Relaxed structures from a DFT study of vanadium (V, which isn't a vacancy) on Ta's site in Ta2O5 (C2/c)

They can include metastable forms and reference structures, such as a clean host or a free molecule. Learned potentials proposed many of the starting structures, and made any amorphous part.

A periodic cell (O50Ta19V, charge +2), relaxed in r2SCAN with forces of up to 0.27 eV/Å left:
70
Lattice="6.4114 -7.3006 0.0282 -7.7548 -2.4335 5.341 -5.068 -7.3006 -5.3974" pbc="T T T"
Ta -0.822 -13.344 -4.13
Ta -3.616 -10.87 -4.048
O -5.393 -6.737 -3.907
V -3.843 -6.092 -3.518
O -1.794 -14.903 -3.368
O -1.809 -10.015 -3.419
O 2.118 -11.857 -2.885
O -4.313 -9.42 -2.89
O -0.798 -12.362 -2.576
O -7.169 -9.982 -2.573
O -0.805 -7.548 -2.556
O -3.286 -11.731 -2.088
O 3.134 -9.404 -2.011
O -3.355 -6.93 -1.996
Ta -7.866 -8.492 -1.495
Ta -1.388 -10.866 -1.423
Ta -1.367 -6.024 -1.444
Ta -4.166 -13.175 -1.333
O -6.032 -12.758 -1.296
O 0.383 -10.188 -1.324
O -6.101 -7.8 -1.332
Ta 2.147 -6.059 -1.273
O 0.373 -5.322 -1.3
Ta -4.352 -8.586 -1.247
Ta 2.147 -10.885 -1.135
O -2.555 -14.253 -0.698
O -8.892 -11.789 -0.728
O -2.475 -9.363 -0.724
O 3.953 -6.937 -0.673
O -2.454 -4.503 -0.675
O -4.987 -10.091 -0.201
O -4.962 -5.16 -0.219
O 1.424 -2.667 -0.232
O 1.444 -7.524 -0.122
O -7.834 -14.335 0.089
O -1.521 -11.895 0.079
O -7.949 -9.429 0.108
O -1.476 -7.019 0.131
O -1.441 -2.148 0.13
O -10.841 -8.675 0.181
O -10.54 -10.041 0.633
O -3.985 -7.674 0.65
O -3.964 -2.754 0.641
O -4.035 -12.619 0.652
O 2.467 -5.166 0.691
Ta -8.462 -10.953 1.209
Ta -2.113 -8.504 1.235
Ta -8.552 -6.147 1.247
O -6.744 -11.681 1.337
O -0.343 -9.236 1.315
O -6.756 -6.802 1.287
Ta -2.071 -3.666 1.254
Ta -4.949 -10.978 1.444
Ta 1.402 -8.482 1.446
Ta -4.977 -6.123 1.373
O -0.308 -4.357 1.364
O -3.161 -10.076 1.959
O -3.131 -5.187 1.985
O -9.515 -7.591 2.091
O -5.673 -4.582 2.428
O -5.669 -9.473 2.504
O 0.746 -7.059 2.64
O -8.518 -5.08 2.75
O -2.131 -7.552 2.809
O -4.626 -6.936 3.327
O -4.602 -2.107 3.288
Ta -2.761 -10.918 3.925
Ta -2.776 -6.045 3.92
O -1.015 -10.187 3.981
Ta -5.658 -3.623 3.97

A periodic cell (O50Ta19V, charge +2), relaxed in r2SCAN with forces of up to 0.43 eV/Å left:
70
Lattice="6.4114 -7.3006 0.0282 -7.7548 -2.4335 5.341 -5.068 -7.3006 -5.3974" pbc="T T T"
Ta -0.884 -13.294 -4.12
Ta -3.656 -10.881 -3.955
O -1.735 -14.953 -3.408
O 1.267 -13.413 -3.448
O -1.795 -10.066 -3.376
O 1.91 -12.165 -2.976
O -4.324 -9.411 -2.883
O -7.201 -10.018 -2.606
O -0.736 -7.564 -2.58
O -0.904 -12.43 -2.515
O 3.11 -9.525 -2.051
O -3.321 -11.773 -2.014
O -3.207 -6.979 -1.977
Ta -7.837 -8.505 -1.489
O -6.06 -12.715 -1.353
Ta -1.446 -10.872 -1.428
O 0.362 -10.269 -1.395
O -6.078 -7.789 -1.379
Ta -1.447 -6.135 -1.407
O 0.341 -5.38 -1.362
Ta -4.248 -13.299 -1.299
Ta -4.285 -8.439 -1.29
Ta 2.097 -6.081 -1.275
Ta 2.115 -10.96 -1.154
O -2.466 -14.256 -0.719
O -8.893 -11.82 -0.729
O -2.457 -9.369 -0.694
O -2.472 -4.557 -0.722
O 3.987 -6.969 -0.64
O -4.946 -10.003 -0.186
O -4.99 -5.22 -0.209
O 1.443 -2.695 -0.158
O -4.898 -14.984 -0.132
O 1.465 -7.566 -0.127
O -7.831 -14.337 0.106
O -1.45 -11.866 0.143
O -7.89 -9.473 0.087
O -1.482 -2.189 0.132
O -1.41 -7.041 0.18
O -3.965 -12.554 0.638
O -4.015 -2.838 0.585
O -10.409 -10.039 0.659
O -3.947 -7.666 0.68
O 2.478 -5.199 0.729
Ta -8.474 -10.988 1.206
Ta -8.482 -6.06 1.186
Ta -2.084 -3.706 1.239
O -6.737 -11.707 1.287
O -0.331 -9.258 1.332
Ta -2.116 -8.552 1.273
V -11.063 -8.496 1.255
O -6.75 -6.842 1.305
O -0.324 -4.397 1.349
Ta -4.961 -10.971 1.368
Ta 1.42 -8.515 1.447
Ta -4.972 -6.134 1.406
O -9.599 -7.637 1.916
O -3.134 -10.111 1.993
O -3.144 -5.226 1.981
O -5.632 -9.512 2.526
O -5.664 -4.602 2.485
O 0.788 -7.039 2.558
O -2.116 -7.584 2.834
O -8.522 -5.158 2.782
O -4.628 -2.098 3.324
O -4.626 -6.967 3.355
Ta -2.793 -10.951 3.926
Ta -2.787 -6.069 3.922
Ta -5.645 -3.642 4.039
O -1.032 -10.249 4.072

A periodic cell (O50Ta19V, charge +2), relaxed in HSE06 with forces of up to 0.22 eV/Å left:
70
Lattice="6.4114 -7.3006 0.0282 -7.7548 -2.4335 5.341 -5.068 -7.3006 -5.3974" pbc="T T T"
V -3.672 -6.2 -4.177
Ta -0.786 -13.386 -4.145
Ta -3.61 -10.928 -3.978
O -5.319 -6.67 -4.024
O -1.787 -14.935 -3.366
O -1.774 -10.058 -3.367
O -3.59 -4.666 -2.973
O -4.288 -9.492 -2.837
O -0.8 -12.442 -2.572
O -7.202 -9.998 -2.575
O -0.82 -7.472 -2.65
O -3.261 -11.83 -2.014
O 3.125 -9.422 -1.987
O -3.28 -7.007 -1.954
Ta -1.394 -10.87 -1.52
O 0.441 -10.362 -1.466
Ta -7.848 -8.484 -1.497
O -6.086 -7.819 -1.383
Ta -1.513 -6.167 -1.371
O 0.286 -5.421 -1.363
Ta -4.271 -13.28 -1.265
O -6.079 -12.724 -1.342
Ta -4.295 -8.489 -1.294
Ta 2.057 -6.048 -1.234
Ta 2.223 -10.901 -1.07
O -8.895 -11.809 -0.717
O -2.421 -9.404 -0.705
O -2.513 -14.264 -0.637
O 3.962 -6.98 -0.643
O -2.425 -4.546 -0.615
O -4.932 -5.2 -0.209
O -5.007 -14.988 -0.113
O -4.944 -10.002 -0.133
O 1.449 -7.555 -0.097
O 1.459 -2.694 -0.139
O -7.88 -14.326 0.098
O -1.407 -11.81 0.129
O -7.899 -9.445 0.077
O -1.44 -7.068 0.183
O -1.468 -2.197 0.152
O -3.972 -12.507 0.631
O -10.45 -10.014 0.634
O -3.983 -2.795 0.62
O -3.957 -7.674 0.684
O 2.471 -5.206 0.695
Ta -8.477 -5.919 1.119
Ta -8.505 -10.932 1.16
O -6.772 -11.641 1.316
O -0.342 -9.232 1.344
Ta -2.142 -8.581 1.284
O -6.78 -6.782 1.282
Ta -2.04 -3.707 1.295
Ta -4.993 -10.927 1.428
Ta -4.98 -6.136 1.389
O -0.297 -4.392 1.386
Ta 1.39 -8.47 1.486
O -3.143 -10.106 2.009
O -3.14 -5.21 1.998
O -9.983 -7.485 2.107
O -5.647 -4.61 2.486
O -5.644 -9.48 2.56
O 0.761 -7.037 2.608
O -2.145 -7.583 2.82
O -8.564 -5.145 2.769
O -4.651 -6.96 3.343
O -4.636 -2.101 3.326
Ta -2.808 -6.087 3.919
Ta -2.799 -10.954 3.964
O -1.024 -10.28 4.019
Ta -5.649 -3.647 4.03

A periodic cell (O50Ta19V, charge +1, net moment 1 μB), relaxed in HSE06 with forces of up to 0.17 eV/Å left:
70
Lattice="6.4114 -7.3006 0.0282 -7.7548 -2.4335 5.341 -5.068 -7.3006 -5.3974" pbc="T T T"
Ta -0.728 -13.392 -4.126
O -5.293 -6.702 -4.081
V -3.649 -6.098 -4.069
Ta -3.614 -10.949 -3.987
O -1.765 -14.925 -3.384
O -1.792 -10.065 -3.38
O 2.217 -12.074 -2.764
O -4.272 -9.481 -2.815
O -0.771 -12.419 -2.584
O -7.189 -9.985 -2.589
O -0.901 -7.561 -2.55
O -3.275 -6.983 -2.062
O -3.288 -11.833 -2.044
O 3.126 -9.433 -2.016
Ta -7.87 -8.505 -1.475
Ta -1.367 -6.008 -1.453
Ta -1.406 -10.921 -1.437
O 0.37 -10.288 -1.359
O -6.087 -7.813 -1.372
Ta -4.241 -13.311 -1.297
O -6.057 -12.722 -1.339
Ta 2.144 -11.02 -1.272
O 0.385 -5.356 -1.323
Ta -4.383 -8.639 -1.196
Ta 2.17 -6.071 -1.234
O -2.503 -14.271 -0.688
O -8.884 -11.804 -0.694
O -2.471 -9.398 -0.697
O 3.97 -6.96 -0.663
O -2.439 -4.526 -0.682
O -5.021 -10.081 -0.153
O 1.459 -7.543 -0.111
O -4.949 -5.148 -0.136
O 1.452 -2.656 -0.12
O -4.982 -14.906 -0.02
O -7.86 -14.338 0.074
O -1.483 -11.919 0.084
O -7.891 -9.456 0.095
O -1.473 -7.022 0.088
O -1.458 -2.157 0.107
O -3.98 -7.651 0.636
O -3.953 -2.778 0.645
O -3.985 -12.533 0.67
O -10.434 -9.969 0.658
O 2.486 -5.193 0.696
Ta -8.559 -10.951 1.204
Ta -2.111 -8.507 1.221
Ta -8.546 -6.13 1.229
O -0.334 -9.198 1.316
O -6.749 -6.774 1.312
O -0.331 -4.324 1.34
Ta -2.113 -3.65 1.25
O -6.788 -11.62 1.364
Ta 1.45 -8.539 1.421
Ta -4.98 -6.104 1.428
Ta -4.982 -11.007 1.476
O -3.155 -10.064 1.976
O -9.517 -7.636 1.975
O -3.129 -5.187 2.004
O -5.636 -4.597 2.547
O -5.635 -9.481 2.552
O 0.783 -7.073 2.615
O -2.132 -7.539 2.78
O -8.53 -5.118 2.762
O -4.613 -6.957 3.343
O -4.619 -2.091 3.339
Ta -2.767 -10.941 3.911
Ta -2.776 -6.057 3.923
O -1.014 -10.228 4.002
Ta -5.653 -3.611 4.082

A periodic cell (O50Ta19V), relaxed in HSE06 with forces of up to 0.15 eV/Å left:
70
Lattice="6.4114 -7.3006 0.0282 -7.7548 -2.4335 5.341 -5.068 -7.3006 -5.3974" pbc="T T T"
Ta -0.732 -13.403 -4.133
O -5.281 -6.699 -4.051
Ta -3.623 -10.954 -3.97
V -3.64 -6.09 -4.019
O -1.765 -14.931 -3.383
O -1.793 -10.069 -3.372
O 2.202 -11.996 -2.817
O -4.29 -9.496 -2.818
O -0.78 -12.425 -2.592
O -7.199 -9.995 -2.603
O -0.764 -7.575 -2.559
O -3.29 -11.845 -2.034
O 3.128 -9.415 -2.007
O -3.273 -6.976 -2.022
Ta -7.848 -8.511 -1.477
Ta -1.48 -6.087 -1.478
Ta -1.419 -10.928 -1.431
O 0.359 -10.29 -1.361
O -6.078 -7.818 -1.387
O 0.325 -5.401 -1.35
Ta -4.245 -13.333 -1.277
O -6.059 -12.738 -1.336
Ta 2.15 -10.993 -1.3
Ta -4.279 -8.47 -1.3
Ta 2.101 -6.056 -1.236
O -2.488 -14.277 -0.689
O -8.883 -11.816 -0.71
O -2.451 -9.4 -0.696
O 3.968 -6.961 -0.654
O -2.45 -4.522 -0.687
O -4.95 -9.986 -0.142
O 1.458 -7.546 -0.096
O -4.948 -5.137 -0.143
O 1.454 -2.67 -0.11
O -4.956 -14.93 0.002
O -7.863 -14.341 0.081
O -1.477 -11.927 0.093
O -7.885 -9.462 0.085
O -1.478 -7.034 0.103
O -1.459 -2.162 0.115
O -3.96 -2.777 0.65
O -3.975 -12.526 0.661
O -10.42 -9.988 0.681
O -3.968 -7.637 0.667
O 2.475 -5.201 0.697
Ta -8.552 -10.949 1.217
Ta -2.123 -8.519 1.239
Ta -8.552 -6.132 1.234
Ta -2.118 -3.663 1.232
O -6.77 -11.622 1.304
O -0.337 -9.202 1.327
O -6.752 -6.773 1.311
O -0.336 -4.342 1.337
Ta -4.981 -10.948 1.401
Ta 1.45 -8.55 1.43
Ta -4.976 -6.092 1.416
O -3.134 -10.069 1.987
O -9.541 -7.652 1.956
O -3.13 -5.195 2.002
O -5.625 -9.482 2.562
O 0.782 -7.082 2.626
O -5.637 -4.597 2.559
O -2.134 -7.548 2.793
O -8.539 -5.128 2.765
O -4.626 -2.095 3.347
O -4.63 -6.956 3.354
Ta -2.803 -10.941 3.916
Ta -2.794 -6.061 3.928
O -1.025 -10.248 4.014
Ta -5.655 -3.608 4.099

A periodic cell (O50Ta19V, charge -1, net moment 1 μB), relaxed in HSE06 with forces of up to 0.19 eV/Å left:
70
Lattice="6.4114 -7.3006 0.0282 -7.7548 -2.4335 5.341 -5.068 -7.3006 -5.3974" pbc="T T T"
Ta -0.67 -13.446 -4.124
Ta -3.622 -10.978 -3.976
O -5.357 -6.751 -4.036
V -3.589 -6.012 -3.979
O -1.775 -14.947 -3.375
O -1.801 -10.079 -3.378
O 2.127 -11.933 -2.802
O -4.289 -9.493 -2.82
O -0.796 -12.427 -2.578
O -7.189 -10 -2.601
O -0.777 -7.57 -2.57
O -3.308 -11.849 -2.022
O 3.127 -9.4 -2.004
O -3.273 -6.958 -2.038
Ta -1.423 -10.951 -1.455
Ta -7.841 -8.506 -1.479
Ta -1.476 -6.083 -1.474
O -6.072 -7.818 -1.381
O 0.325 -5.402 -1.352
Ta -4.265 -13.362 -1.261
O -6.063 -12.737 -1.338
Ta 2.126 -10.967 -1.287
O 0.338 -10.262 -1.348
Ta -4.272 -8.472 -1.307
Ta 2.102 -6.054 -1.22
O -2.46 -14.265 -0.687
O -8.861 -11.842 -0.727
O -2.456 -9.394 -0.705
O -2.46 -4.523 -0.693
O 3.965 -6.962 -0.648
O -4.949 -9.973 -0.139
O 1.458 -7.558 -0.1
O -4.956 -5.122 -0.135
O 1.436 -2.706 -0.126
O -4.915 -14.918 -0.039
O -7.873 -14.349 0.084
O -1.473 -11.909 0.102
O -7.857 -9.46 0.079
O -1.47 -7.033 0.1
O -1.464 -2.17 0.105
O -10.351 -10.103 0.603
O -3.968 -12.51 0.669
O -3.96 -7.626 0.663
O 2.435 -5.199 0.68
O -3.957 -2.772 0.672
Ta -8.59 -10.939 1.199
Ta -2.129 -8.526 1.229
Ta -8.541 -6.109 1.228
Ta -2.122 -3.667 1.236
O -6.77 -11.617 1.287
O -0.339 -9.198 1.331
O -6.75 -6.767 1.313
O -0.346 -4.346 1.338
Ta -5.003 -10.946 1.399
Ta 1.453 -8.544 1.441
Ta -4.978 -6.073 1.428
O -3.131 -10.064 1.992
O -9.519 -7.629 1.969
O -3.117 -5.204 1.995
O -5.623 -9.481 2.57
O 0.779 -7.075 2.616
O -5.61 -4.609 2.575
O -2.129 -7.557 2.786
O -8.533 -5.118 2.768
O -4.624 -6.969 3.35
O -4.622 -2.097 3.347
Ta -2.804 -10.937 3.916
Ta -2.793 -6.077 3.936
O -1.023 -10.248 4.01
Ta -5.66 -3.6 4.14

A periodic cell (O50Ta19V, charge -2, net moment 2 μB), relaxed in HSE06 with forces of up to 0.15 eV/Å left:
70
Lattice="6.4114 -7.3006 0.0282 -7.7548 -2.4335 5.341 -5.068 -7.3006 -5.3974" pbc="T T T"
Ta -0.673 -13.452 -4.134
O -5.404 -6.782 -4.054
Ta -3.63 -11.009 -3.937
V -3.571 -6.06 -3.888
O -1.774 -14.957 -3.377
O -1.796 -10.073 -3.386
O 2.113 -11.889 -2.796
O -4.296 -9.484 -2.819
O -0.778 -12.435 -2.576
O -7.183 -9.998 -2.604
O -0.779 -7.56 -2.577
O -3.288 -11.837 -2.031
O 3.128 -9.385 -1.999
O -3.267 -6.967 -2.002
Ta -1.467 -10.989 -1.466
Ta -7.849 -8.502 -1.473
Ta -1.477 -6.067 -1.469
O -6.087 -12.686 -1.372
O 0.309 -10.259 -1.357
O -6.07 -7.819 -1.374
Ta 2.092 -10.943 -1.283
Ta -4.278 -8.483 -1.296
O 0.327 -5.4 -1.345
Ta -4.346 -13.476 -1.201
Ta 2.102 -6.059 -1.224
O -2.414 -14.254 -0.69
O -8.849 -11.846 -0.735
O -2.462 -9.393 -0.696
O 3.961 -6.958 -0.661
O -2.462 -4.522 -0.693
O -4.915 -14.881 -0.159
O -4.954 -9.973 -0.134
O 1.466 -7.576 -0.123
O -4.961 -5.115 -0.132
O 1.446 -2.704 -0.095
O -7.876 -14.341 0.08
O -1.453 -11.896 0.121
O -7.841 -9.467 0.078
O -1.458 -7.03 0.103
O -1.463 -2.169 0.102
O -10.311 -10.127 0.586
O -3.952 -12.492 0.671
O -3.958 -7.625 0.668
O 2.42 -5.203 0.664
O -3.953 -2.767 0.68
Ta -8.584 -10.949 1.202
Ta -2.121 -8.529 1.219
Ta -8.54 -6.105 1.221
Ta -2.138 -3.659 1.236
O -6.757 -11.628 1.286
O -0.338 -9.202 1.336
O -6.747 -6.766 1.32
O -0.356 -4.343 1.326
Ta -4.996 -10.955 1.403
Ta -4.979 -6.071 1.429
Ta 1.447 -8.518 1.455
O -3.126 -10.06 1.994
O -9.487 -7.608 1.988
O -3.121 -5.204 1.988
O -5.624 -9.476 2.558
O 0.793 -7.042 2.555
O -5.605 -4.618 2.586
O -2.125 -7.556 2.777
O -8.527 -5.109 2.768
O -4.624 -6.973 3.343
O -4.62 -2.099 3.347
Ta -2.8 -10.935 3.915
Ta -2.786 -6.073 3.93
O -1.019 -10.25 4.011
Ta -5.66 -3.609 4.165

A periodic cell (O50Ta19V, charge -3, net moment 3 μB), relaxed in HSE06:
70
Lattice="6.4114 -7.3006 0.0282 -7.7548 -2.4335 5.341 -5.068 -7.3006 -5.3974" pbc="T T T"
Ta -0.675 -13.457 -4.147
O -5.451 -6.825 -4.064
Ta -3.636 -11.012 -3.926
V -3.558 -6.115 -3.851
O -1.783 -14.96 -3.372
O -1.79 -10.074 -3.396
O 2.113 -11.879 -2.763
O -4.3 -9.471 -2.829
O -0.77 -12.438 -2.573
O -7.177 -9.993 -2.605
O -0.781 -7.563 -2.584
O -3.274 -11.805 -2.056
O 3.14 -9.371 -2.002
O -3.266 -6.988 -1.908
Ta -1.465 -11 -1.481
Ta -7.855 -8.497 -1.474
Ta -1.509 -6.07 -1.488
O -6.101 -12.655 -1.389
O 0.301 -10.243 -1.362
O -6.078 -7.815 -1.364
Ta 2.084 -10.935 -1.279
Ta -4.292 -8.496 -1.285
O 0.317 -5.41 -1.342
Ta -4.371 -13.5 -1.18
Ta 2.085 -6.054 -1.225
O -2.412 -14.253 -0.688
O -8.838 -11.853 -0.746
O -2.463 -9.398 -0.69
O 3.952 -6.957 -0.67
O -2.46 -4.516 -0.688
O -4.953 -14.86 -0.205
O -4.954 -9.978 -0.126
O 1.467 -7.582 -0.13
O -4.964 -5.11 -0.121
O 1.443 -2.703 -0.098
O -7.875 -14.34 0.076
O -1.448 -11.894 0.116
O -7.822 -9.471 0.072
O -1.442 -7.026 0.108
O -1.461 -2.165 0.097
O -10.266 -10.164 0.561
O -3.949 -12.491 0.668
O -3.963 -7.629 0.682
O 2.4 -5.198 0.651
O -3.947 -2.758 0.699
Ta -8.572 -10.956 1.194
Ta -2.113 -8.519 1.201
Ta -8.534 -6.098 1.224
Ta -2.145 -3.65 1.232
O -6.74 -11.641 1.283
O -0.338 -9.21 1.338
O -6.743 -6.766 1.323
O -0.36 -4.335 1.323
Ta -4.989 -10.958 1.416
Ta -4.977 -6.068 1.435
Ta 1.442 -8.504 1.463
O -3.121 -10.055 1.995
O -9.446 -7.591 1.995
O -3.116 -5.206 1.984
O 0.791 -7.032 2.537
O -5.631 -9.476 2.554
O -5.597 -4.616 2.585
O -2.125 -7.559 2.773
O -8.516 -5.095 2.768
O -4.632 -6.977 3.343
O -4.617 -2.095 3.349
Ta -2.796 -10.925 3.911
Ta -2.775 -6.076 3.924
O -1.013 -10.243 4.008
Ta -5.66 -3.617 4.174

A periodic cell (O50Ta19V, charge +1, net moment 1 μB), relaxed in HSE06 with forces of up to 0.18 eV/Å left:
70
Lattice="6.4114 -7.3006 0.0282 -7.7548 -2.4335 5.341 -5.068 -7.3006 -5.3974" pbc="T T T"
Ta -0.76 -13.389 -4.138
Ta -3.613 -10.954 -3.964
O -5.3 -6.681 -4.01
V -3.772 -5.869 -3.849
O -1.769 -14.937 -3.357
O -1.783 -10.074 -3.378
O 2.127 -11.875 -2.825
O -4.288 -9.49 -2.836
O -0.78 -12.416 -2.591
O -7.203 -10.009 -2.601
O -0.766 -7.588 -2.575
O -3.309 -6.939 -2.075
O -3.29 -11.848 -2.028
O 3.138 -9.401 -1.987
Ta -7.856 -8.519 -1.485
Ta -1.461 -6.086 -1.498
Ta -1.432 -10.944 -1.419
O -6.088 -7.849 -1.362
O 0.329 -5.401 -1.356
O -6.057 -12.743 -1.335
O 0.352 -10.26 -1.339
Ta -4.274 -8.471 -1.315
Ta 2.11 -6.062 -1.256
Ta -4.251 -13.342 -1.248
Ta 2.135 -10.886 -1.172
O -2.484 -14.284 -0.686
O -8.87 -11.838 -0.724
O -2.462 -9.403 -0.715
O 3.967 -6.966 -0.654
O -2.459 -4.523 -0.693
O -4.95 -9.992 -0.16
O -4.949 -5.144 -0.172
O 1.461 -7.543 -0.098
O 1.475 -2.627 -0.085
O -4.955 -14.896 0.05
O -7.863 -14.349 0.074
O -1.466 -11.929 0.105
O -8 -9.485 0.095
O -1.485 -7.044 0.081
O -1.452 -2.169 0.126
O -10.376 -10.016 0.648
O -3.959 -7.655 0.638
O -3.966 -2.772 0.648
O -3.946 -12.518 0.663
O 2.48 -5.202 0.696
Ta -8.458 -11.021 1.232
Ta -2.107 -8.519 1.224
Ta -8.534 -6.14 1.24
Ta -2.089 -3.684 1.235
O -6.703 -11.669 1.313
O -0.331 -9.213 1.318
O -6.745 -6.799 1.297
O -0.318 -4.36 1.336
Ta -4.921 -10.931 1.394
Ta -4.966 -6.125 1.377
Ta 1.427 -8.505 1.45
O -3.119 -10.073 1.987
O -9.561 -7.638 1.976
O -3.131 -5.205 1.984
O -5.627 -9.483 2.545
O -5.65 -4.625 2.492
O 0.77 -7.079 2.632
O -2.127 -7.557 2.778
O -8.532 -5.131 2.77
O -4.629 -6.964 3.333
O -4.636 -2.116 3.335
Ta -2.776 -10.942 3.932
Ta -2.787 -6.074 3.914
O -1 -10.258 4.011
Ta -5.64 -3.655 4.021

A periodic cell (O50Ta19V, charge -4), relaxed in HSE06 with forces of up to 0.11 eV/Å left:
70
Lattice="6.4114 -7.3006 0.0282 -7.7548 -2.4335 5.341 -5.068 -7.3006 -5.3974" pbc="T T T"
Ta -0.603 -13.478 -4.145
O -5.349 -6.773 -3.991
Ta -3.645 -11.043 -3.917
V -3.409 -6.102 -3.68
O -1.753 -14.961 -3.372
O -1.792 -10.081 -3.405
O -4.326 -9.515 -2.839
O 2.18 -11.904 -2.716
O -0.752 -12.431 -2.592
O -7.17 -10.006 -2.617
O -0.776 -7.578 -2.6
O -3.266 -11.822 -2.058
O 3.151 -9.378 -1.974
O -3.345 -7.058 -1.865
Ta -1.643 -6.031 -1.675
Ta -1.473 -10.996 -1.509
Ta -7.869 -8.51 -1.476
O -6.079 -12.698 -1.359
O 0.292 -10.232 -1.379
O -6.1 -7.821 -1.372
O 0.313 -5.411 -1.397
Ta -4.346 -8.56 -1.274
Ta 2.072 -10.913 -1.242
Ta 2.022 -6.023 -1.204
Ta -4.356 -13.533 -1.097
O -2.389 -14.246 -0.706
O -8.824 -11.862 -0.738
O -2.483 -9.435 -0.692
O -2.473 -4.498 -0.696
O 4 -6.959 -0.638
O -4.908 -14.885 -0.077
O -4.989 -10.008 -0.11
O 1.466 -7.574 -0.106
O -4.967 -5.095 -0.103
O 1.454 -2.716 -0.09
O -7.849 -14.348 0.087
O -1.417 -11.892 0.093
O -7.812 -9.49 0.068
O -1.493 -7.046 0.055
O -1.444 -2.16 0.092
O -10.263 -10.146 0.599
O -3.923 -12.473 0.668
O -4 -7.65 0.699
O 2.412 -5.209 0.662
O -3.945 -2.754 0.7
Ta -2.068 -8.435 1.12
Ta -8.534 -10.983 1.197
Ta -8.46 -6.05 1.221
Ta -2.128 -3.641 1.201
O -6.717 -11.658 1.324
O -0.318 -9.214 1.333
O -6.703 -6.774 1.319
O -0.358 -4.369 1.314
Ta -4.944 -6.074 1.449
Ta -4.957 -10.941 1.47
Ta 1.439 -8.495 1.486
O -9.467 -7.549 1.808
O -3.124 -10.069 2.012
O -3.1 -5.202 1.983
O -5.627 -9.481 2.579
O 0.799 -7.056 2.596
O -5.589 -4.61 2.604
O -2.118 -7.558 2.769
O -8.48 -5.092 2.792
O -4.623 -6.964 3.36
O -4.604 -2.103 3.361
Ta -2.773 -10.89 3.895
Ta -2.765 -6.105 3.917
O -0.988 -10.228 4.039
Ta -5.648 -3.636 4.206

A periodic cell (O50Ta19V, charge -4, net moment 2 μB), relaxed in HSE06:
70
Lattice="6.4114 -7.3006 0.0282 -7.7548 -2.4335 5.341 -5.068 -7.3006 -5.3974" pbc="T T T"
Ta -0.673 -13.451 -4.153
O -5.453 -6.832 -4.057
Ta -3.636 -11.002 -3.922
V -3.555 -6.122 -3.839
O -1.777 -14.956 -3.374
O -1.784 -10.074 -3.396
O 2.105 -11.884 -2.756
O -4.299 -9.47 -2.831
O -0.771 -12.438 -2.573
O -7.171 -9.988 -2.609
O -0.784 -7.556 -2.596
O -3.274 -11.805 -2.06
O 3.142 -9.382 -1.991
O -3.27 -6.997 -1.891
Ta -1.467 -10.994 -1.485
Ta -7.856 -8.492 -1.48
Ta -1.507 -6.049 -1.507
O -6.094 -12.653 -1.393
O 0.301 -10.239 -1.362
O -6.08 -7.81 -1.367
Ta 2.078 -10.938 -1.27
Ta -4.296 -8.497 -1.275
O 0.318 -5.414 -1.327
Ta -4.374 -13.497 -1.17
Ta 2.08 -6.06 -1.207
O -2.413 -14.252 -0.695
O -8.839 -11.855 -0.745
O -2.473 -9.419 -0.692
O 3.967 -6.956 -0.669
O -2.464 -4.508 -0.689
O -4.959 -14.863 -0.198
O -4.962 -9.984 -0.125
O 1.473 -7.58 -0.117
O -4.968 -5.106 -0.117
O 1.438 -2.7 -0.101
O -7.869 -14.34 0.078
O -1.442 -11.9 0.109
O -7.818 -9.471 0.067
O -1.464 -7.033 0.097
O -1.463 -2.166 0.091
O -10.266 -10.166 0.566
O -3.947 -12.489 0.663
O -3.985 -7.638 0.687
O 2.409 -5.186 0.655
O -3.949 -2.762 0.702
Ta -8.565 -10.956 1.184
Ta -2.1 -8.503 1.178
Ta -8.526 -6.095 1.221
Ta -2.135 -3.64 1.221
O -6.743 -11.645 1.29
O -0.333 -9.215 1.319
O -6.745 -6.767 1.323
O -0.357 -4.337 1.323
Ta -4.987 -10.95 1.432
Ta -4.968 -6.08 1.443
Ta 1.438 -8.516 1.477
O -3.143 -10.064 2.002
O -9.463 -7.591 1.958
O -3.118 -5.197 1.976
O 0.791 -7.033 2.549
O -5.64 -9.483 2.557
O -5.606 -4.618 2.584
O -2.117 -7.553 2.776
O -8.506 -5.098 2.771
O -4.613 -6.968 3.337
O -4.607 -2.094 3.364
Ta -2.795 -10.914 3.895
Ta -2.773 -6.09 3.908
O -1.008 -10.242 4.013
Ta -5.659 -3.623 4.174
